DFT results

the gas-phase reaction BeEt2 → BeEt + Et | a collision-limit estimate on r2SCAN-D4//PBE0-D3(BJ) (remark: not checked against measurements) | log10 of an upper bound on the high-pressure rate constant in s⁻¹ (200 °C) -16.8 | log10 of an upper bound on the high-pressure rate constant in s⁻¹ (300 °C) -10.5 | log10 of an upper bound on the high-pressure rate constant in s⁻¹ (400 °C) -6.1
the gas-phase reaction GeCl3(OtBu) → GeCl2(OtBu) + Cl | a collision-limit estimate on ωB97M-V//PBE0-D3(BJ) (remark: not checked against measurements) | log10 of an upper bound on the high-pressure rate constant in s⁻¹ (200 °C) -24.1 | log10 of an upper bound on the high-pressure rate constant in s⁻¹ (300 °C) -16.9 | log10 of an upper bound on the high-pressure rate constant in s⁻¹ (400 °C) -11.9
gas-phase reaction ZnMe(Me-amd) → ZnMe + Me-amd, Me-amd: N,N'-dimethylacetamidinato | a collision-limit estimate on ωB97M-V//PBE0-D3(BJ) (remark: not checked against measurements; unsure, as CCSD(T) disagrees) | log10 of an upper bound on the high-pressure rate constant in s⁻¹ (200 °C) -21.1 | log10 of an upper bound on the high-pressure rate constant in s⁻¹ (300 °C) -14.2 | log10 of an upper bound on the high-pressure rate constant in s⁻¹ (400 °C) -9.3
gas-phase reaction SiH3(vinyl) → SiH3 + vinyl | a collision-limit estimate on r2SCAN-D4//PBE0-D3(BJ) (remark: not checked against measurements) | log10 of an upper bound on the high-pressure rate constant in s⁻¹ (200 °C) -22.1 | log10 of an upper bound on the high-pressure rate constant in s⁻¹ (300 °C) -15.0 | log10 of an upper bound on the high-pressure rate constant in s⁻¹ (400 °C) -10.1
the gas-phase reaction Si(NMe2)3(hmds) → Si(NMe2)3 + hmds, hmds: bis(trimethylsilyl)amido | a collision-limit estimate on r2SCAN-D4//PBE0-D3(BJ) (remark: not checked against measurements) | log10 of an upper bound on the high-pressure rate constant in s⁻¹ (200 °C) -24.3 | log10 of an upper bound on the high-pressure rate constant in s⁻¹ (300 °C) -16.0 | log10 of an upper bound on the high-pressure rate constant in s⁻¹ (400 °C) -10.3
gas-phase reaction InHMe2 → InHMe + Me | a collision-limit estimate on CCSD(T)//PBE0-D3(BJ) (remark: not checked against measurements) | log10 of an upper bound on the high-pressure rate constant in s⁻¹ (200 °C) -11.5 | log10 of an upper bound on the high-pressure rate constant in s⁻¹ (300 °C) -6.4 | log10 of an upper bound on the high-pressure rate constant in s⁻¹ (400 °C) -2.7
gas-phase reaction Ir(acac)(CO)2 → Ir(CO)2 + acac, acac: acetylacetonato | a collision-limit estimate on ωB97M-V//PBE0-D3(BJ) (remark: not checked against measurements; spin-orbit coupling is treated only roughly) | log10 of an upper bound on the high-pressure rate constant in s⁻¹ (200 °C) -25.5 | log10 of an upper bound on the high-pressure rate constant in s⁻¹ (300 °C) -17.4 | log10 of an upper bound on the high-pressure rate constant in s⁻¹ (400 °C) -11.8
gas-phase reaction [GeCl2]2 → 2 GeCl2 | a collision-limit estimate on CCSD(T)//PBE0-D3(BJ) (remark: not checked against measurements) | log10 of an upper bound on the high-pressure rate constant in s⁻¹ (200 °C) 10.8 | log10 of an upper bound on the high-pressure rate constant in s⁻¹ (300 °C) 12.1 | log10 of an upper bound on the high-pressure rate constant in s⁻¹ (400 °C) 12.9
gas-phase reaction AlMe2Cl(NH2Me) → AlMe2Cl + MeNH2 | a collision-limit estimate on r2SCAN-D4//PBE0-D3(BJ) (remark: not checked against measurements) | log10 of an upper bound on the high-pressure rate constant in s⁻¹ (200 °C) 4.1 | log10 of an upper bound on the high-pressure rate constant in s⁻¹ (300 °C) 6.5 | log10 of an upper bound on the high-pressure rate constant in s⁻¹ (400 °C) 8.2
gas-phase reaction MgCl(SH) → MgCl + SH | a collision-limit estimate on CCSD(T)//PBE0-D3(BJ) (remark: not checked against measurements) | log10 of an upper bound on the high-pressure rate constant in s⁻¹ (200 °C) -21.2 | log10 of an upper bound on the high-pressure rate constant in s⁻¹ (300 °C) -14.6 | log10 of an upper bound on the high-pressure rate constant in s⁻¹ (400 °C) -9.9
gas-phase reaction Sc(OSiMe3)3 → Sc(OSiMe3)2 + OSiMe3 | a collision-limit estimate on CCSD(T)//PBE0-D3(BJ) (remark: not checked against measurements) | log10 of an upper bound on the high-pressure rate constant in s⁻¹ (200 °C) -44.9 | log10 of an upper bound on the high-pressure rate constant in s⁻¹ (300 °C) -33.8 | log10 of an upper bound on the high-pressure rate constant in s⁻¹ (400 °C) -26.1
gas-phase reaction RuBr2 → RuBr + Br | a collision-limit estimate on ωB97M-V//PBE0-D3(BJ) (remark: not checked against measurements; unsure, as CCSD(T) disagrees; spin-orbit coupling is treated only roughly) | log10 of an upper bound on the high-pressure rate constant in s⁻¹ (200 °C) -18.1 | log10 of an upper bound on the high-pressure rate constant in s⁻¹ (300 °C) -12.1 | log10 of an upper bound on the high-pressure rate constant in s⁻¹ (400 °C) -7.8
gas-phase reaction Hf(NMe2)3(iPr-amd) → Hf(NMe2)3 + iPr-amd, iPr-amd: N,N'-diisopropylacetamidinato | a collision-limit estimate on ωB97M(2)//PBE0-D3(BJ) (remark: not checked against measurements) | log10 of an upper bound on the high-pressure rate constant in s⁻¹ (200 °C) -32.8 | log10 of an upper bound on the high-pressure rate constant in s⁻¹ (300 °C) -23.3 | log10 of an upper bound on the high-pressure rate constant in s⁻¹ (400 °C) -16.7
the gas-phase reaction ScCl3(PMe3) → ScCl3 + PMe3 | a collision-limit estimate on ωB97M-V//PBE0-D3(BJ) (remark: not checked against measurements) | log10 of an upper bound on the high-pressure rate constant in s⁻¹ (200 °C) 1.9 | log10 of an upper bound on the high-pressure rate constant in s⁻¹ (300 °C) 4.7 | log10 of an upper bound on the high-pressure rate constant in s⁻¹ (400 °C) 6.8
gas-phase reaction In(NH2)(NMe2)2 → In(NMe2)2 + NH2 | a collision-limit estimate on r2SCAN-D4//PBE0-D3(BJ) (remark: not checked against measurements) | log10 of an upper bound on the high-pressure rate constant in s⁻¹ (200 °C) -10.1 | log10 of an upper bound on the high-pressure rate constant in s⁻¹ (300 °C) -5.2 | log10 of an upper bound on the high-pressure rate constant in s⁻¹ (400 °C) -1.8
gas-phase reaction SnF3 → SnF2 + F | a collision-limit estimate on ωB97M-V//PBE0-D3(BJ) (remark: not checked against measurements) | log10 of an upper bound on the high-pressure rate constant in s⁻¹ (200 °C) -11.6 | log10 of an upper bound on the high-pressure rate constant in s⁻¹ (300 °C) -6.7 | log10 of an upper bound on the high-pressure rate constant in s⁻¹ (400 °C) -3.3